optB88-vdW run on TaHfGe [P4/nmm], (001) surface, 7.4 Å film finished: work function = 3.41 eV
BEEF-vdW run on AgAu2 [I4/mmm], (001) surface, 12.3 Å film finished: work function = 5.18 eV